Task: estimate the r2SCAN+rVV10 result for NaBeF3 (P21).
Answer: volume 11.5 Å³/atom

Task: estimate the PBEsol result for the calcium cobalt germanide CaCo2Ge2 (I4/mmm, No. 139) (wavelength: 633, thickness: 10).
Answer: least plasma energy over polarisations 3.32 eV, reflectance at 633 nm 39 %, plasmonic quality −ε1/ε2 at 633 nm 0.00, lightness L* 71, redness a* -3 and yellowness b* -7

Task: estimate the HSE06+D3 result for Ga(NH3)H3 (P-3).
Answer: formation energy -0.16 eV/atom

Q: What does r2SCAN+U give for the cesium nickel vanadium iodide Cs2NiVI6 (Fm-3m, No. 225)?
A: The largest atomic moment is 2.82 μB, the magnetisation is 0.15 T and the lead of parallel spins over the best other order is 15 meV per magnetic atom.

Q: What does r2SCAN give for the lithium palladium hydride Li2PdH2 (I4/mmm, No. 139)?
A: The formation energy is -0.46 eV/atom.

Q: What does r2SCAN give for the barium nitride Ba2N (P-3m1, No. 164)?
A: The density is 4.50 g/cm³, the cohesive energy is 3.54 eV/atom and the states at Fermi level is 0.57 per eV per atom.

Q: What does r2SCAN give for the tin fluoride SnF2 (P42_12, No. 90)?
A: The magnetic moment is 0.00 μB/atom.

Q: What does r2SCAN give for La6IrCu intermetallic (Amm2, No. 38)?
A: The largest atomic moment is 0.15 μB, the magnetisation is 0.06 T and the lead of parallel spins over the best other order is 14 meV per magnetic atom.